Simulation summary

Formula	Space group	Case	Functional	Remark	Result
Cs2InBr5	I4mm	-	PET-OMat-S+D3(BJ) (machine-learned potential)	-	cell volume per atom 41.4 Å³ per atom
MgLaRu	P31m	neutral La vacancy, 27-atom cell	HSE06 hybrid DFT	-	average DOS within approximately ±0.4 eV of the Fermi level 0.405 states/eV per atom
PbPd2Ce2(100) surface	P4/mbm, tetragonal	film thickness 11.7 Å	r2SCAN+SOC	-	work function φ 2.78 eV
HfS3	P21/m	Y substituting for Hf, 1 in 8	DFT-LDA	doubtful	cell spin magnetic moment 0.297 Bohr magnetons; maximum site-projected spin moment 0.016 Bohr magnetons
MgBa2F6	P-3m1, trigonal	substitutional O impurity at the F site (OF), 1-in-18 replacement	GW (G₀W₀@r2SCAN)	-	calculated HOMO-LUMO gap 5.276 eV
ZnSr2BaF8	P2/m, monoclinic	neutral F monovacancy (VF) (3-fold site), periodic cell with 36 atoms	r2SCAN meta-GGA	-	average outward relaxation of the first-neighbor shell around the defect 0.048 Å; largest host-atom relaxation distance 0.517 Å
BaRh2F12	P-1	sheet, 2 layers	DFT-LDA	-	work function φ 8.65 eV
SrZn2F6	P-31m	-	HSE06 hybrid DFT	-	calculated E_gap 7.01 eV